Calculated properties

* strontium fluoride [Fm-3m], cleavage fracture on (110) planes, fluorite-type, stepped fracture plane, in-plane cell dimensions 4.09 Å and 11.58 Å: HSE06 on r2SCAN geometries (remark: not checked against measurements) ideal work of separation to form two relaxed surfaces in the most favorable configuration found with r2SCAN 1.00 J/m^2
* α-aluminum oxide [R-3c], Si dopant on an Al site paired with the H interstitial, M<sub>tot</sub> = 0 μ_B at q = 0, M<sub>tot</sub> = 1 μ_B at q = -1: DD-r2SCAN (remark: from an extrapolated curve; such barriers missed their lab check, and real ones can be far lower) classical barrier for electron capture at charge state 0 (configuration-coordinate diagram) 0.06 eV
* freestanding (0001)-oriented film of wurtzite GaN (P63mc, 6 cation layers thick), 2×2 in-plane supercell, A = 35 Å², 1 OH⁻ added to the positive termination and an equal number of H⁺ to the negative one: r2SCAN on r2SCAN+rVV10 geometries (remark: not checked against measurements; unsure, as the film's gap is nearly or fully closed in r2SCAN+rVV10; without spin, though a triplet is lower in r2SCAN+rVV10; it may have no barrier to the lower form; sensitive to the arrangement of H; only metastable) E<sub>vac</sub> at the face with positive polarisation charge referenced to E<sub>vac</sub> at the face with negative polarisation charge -2.36 eV
* CH<sub>3</sub>CCHC on Al/Cu-terminated θ-CuAl<sub>2</sub>(101): optB88-vdW//rev-vdW-DF2 (remark: the same calculation in rev-vdW-DF2 missed its lab check) formation energy with CH<sub>4</sub>(g) and H<sub>2</sub>(g) as reference states 4.49 eV
* rhombohedral bismuth(III) selenide [R-3m], Pt dopant on a Bi site: HSE06 (remark: spin-orbit coupling matters here, and is left out; less sure for a partly filled d or f shell; this method missed its lab check) (+1/-1) CTL above the VBM 0.71 eV, (+1/-1) CTL below the CBM 0.12 eV
* product complex of the gas-phase ligand exchange Ta(N(CH3)2)5 + Al(CH3)3 → Ta(N(CH3)2)4(CH3) + Al(N(CH3)2)(CH3)2, in the singlet electronic state: ωB97X-D3(BJ) tantalum–nitrogen distance for the bond that the reaction cleaves 2.35 angstrom, tantalum-nitrogen bond order from Mayer analysis for the bond that the reaction breaks 0.42, aluminum–carbon distance for the bond that the reaction cleaves 3.26 angstrom, aluminum-carbon bond order from Mayer analysis for the bond that the reaction breaks 0.04, Ta-C internuclear distance for the bond formed in going from reactants to products 2.26 angstrom, MBO(Ta–C) for the bond formed during the reaction 1.09
* gaseous S(NHMe)(NEtMe), name: (ethylmethylamido)(methylamido)sulfur: ωB97M-V without VV10//ωB97X-D3(BJ) (remark: not checked against measurements) static electronic polarizability (α<sub>xx</sub> + α<sub>yy</sub> + α<sub>zz</sub>)/3 13.6 Å3
* (10-10) SnAu surface [P6<sub>3</sub>/mmc], NiAs-type structure, 18.9 Å slab, cut between atomic planes 1.26 Å apart, with Sn outermost on both sides, reconstructed in a cell of 4.36 × 11.21 Å, for the outermost Sn atom: r2SCAN Bader effective charge Q 0.56 e, shortest tin-gold distance 2.848 angstrom
* GaAs(110) surface carrying 11.8 adsorbed fluorine atoms per nm², with no adsorbates beforehand, reaction 1/2 F2(g) → F(surface), surface area of 1.35 nm² per cell: rev-vdW-DF2//r2SCAN+rVV10 (remark: r2SCAN+rVV10 missed its lab check on metals; a rebuilt layer, which a real surface needn't reach) mean energy change of the reaction on going from zero to this coverage -3.29 eV, coverage-averaged reaction energy, 8.9 nm⁻² → this coverage -3.21 eV
* otherwise clean InP(111)A with the 2×2 reconstruction, reaction C(CH3)3* → H* + CH2C(CH3)2(g) (β-hydride elimination; the group's β H atom goes to the In atom that bore the alkyl) at two bonded surface atoms (In-C(CH3)3 and bare P), A = 1.80 nm² per surface cell: r2SCAN+rVV10 (remark: the saddle covers only part of the step) transition-state Bader charge of the reacting In atom 0.88 e, transition-state Bader charge of the reacting H atom -0.21 e
* amorphous indium gallium zinc oxide with an atomic ratio of In:Ga:Zn = 2:1:2, Ga atom (bonded to 4 O; 3.62 Å from the defect) at an O vacancy with one H 2.2 Å away (charge -1; as H on metal; the missing O was bonded to 2 In and 1 Zn; the metals nearest to the vacant site are Zn at 1.7 Å, In at 2.0 Å, In at 2.4 Å, Zn at 2.9 Å and Ga at 3.5 Å): HSE06 on r2SCAN geometries (remark: such values missed their lab check; a learned potential made the glass; metals trap two of the electrons, and in HSE06 such forms are almost never as stable as charge +1) ⁷¹Ga QCC (C_Q) -18.9 MHz
* monoclinic hafnia, Se dopant on an O site, charge +1, spin 1/2, on the O site with 3 Hf at a mean 2.08 Å, about C1 symmetry, nucleus: Hf with 6 O at 2.04 to 2.27 Å and 1 Se at 2.52 Å, 2.52 Å from the atom with the most spin: PBEsol on HSE06 geometries (remark: this charge is never the stable one) net spin within the atom's Voronoi cell 0.031 electrons